rhombohedral InAu<sub>5</sub>Y<sub>2</sub> in R-3m by DFT (r2SCAN) => volume 20.5 Å³/atom
monoclinic MoWI<sub>2</sub>Br<sub>4</sub> in C2/m by r²SCAN+U => density 4.94 g/cm³
NaLaO2 in R-3m by DFT (r2SCAN) => net moment 0.00 μB/atom
orthorhombic iron diantimonide (FeSb<sub>2</sub>) in Pnnm, no spin by r²SCAN+rVV10 => density 8.46 g/cm³, cohesive energy 3.40 eV/atom; vs observed: FeSb2 (marcasite, Pnnm): density = 8.27 g/cm³ (from X-ray cell)
orthorhombic lanthanum yttrium oxide, temperature: 200 by Boltzmann equation in PET-MAD, on a structure that the potential relaxed and DFT didn't => share of the lattice thermal conductivity that is tunnelling between modes at 200 K by the Boltzmann equation in a learned potential 22 %, share of the heat-carrying phonons' scattering that is by four-phonon collisions at 200 K by the Boltzmann equation in a learned potential 11 %, free path beyond which half of the heat is carried at 200 K by the Boltzmann equation in a learned potential 11.0 nm
monoclinic NpSrF<sub>5</sub> in Cc by DFT (r2SCAN) => energy of formation -4.19 eV/atom
tetragonal AuNaRb in P4/nmm by DFT (r2SCAN) => net moment 0.00 μB/atom
rhombohedral Li<sub>5</sub>NCl<sub>2</sub> in R-3m by DFT (r2SCAN) => net moment 0.00 μB/atom
hexagonal BiAuEu in P6<sub>3</sub>mc by DFT (r2SCAN) => net moment 2.33 μB/atom
orthorhombic GaLiK<sub>2</sub>N<sub>2</sub> in Ibam by DFT (r2SCAN) => density 3.39 g/cm³, energy above competing phases 135 meV/atom, cohesive energy 2.88 eV/atom
AgBiTeBr2 in Cmcm by hybrid DFT (HSE06) => computed least direct gap 1.66 eV
tetragonal FeLiI<sub>4</sub> in P-42c by r²SCAN+rVV10 => density 4.20 g/cm³, energy above competing phases 1 meV/atom, cohesive energy 2.71 eV/atom
tetragonal Co<sub>2</sub>CrNbSb<sub>2</sub> in I-42d by DFT-PBE => density 8.08 g/cm³, cohesive energy 4.59 eV/atom, states at Fermi level 0.58 per eV per atom
Lu2YFe3Al3 in R-3m by DFT (r2SCAN) => energy of formation -0.30 eV/atom
tetragonal MoGdGe in P4/nmm by DFT (r2SCAN) => density 8.89 g/cm³, energy above competing phases 86 meV/atom, cohesive energy 5.03 eV/atom, states at Fermi level 0.52 per eV per atom
cubic KRbO in F-43m by diffusion Monte Carlo on cohesion (with LDA's fixed nodes) => cohesive energy by diffusion Monte Carlo 2.61 eV per atom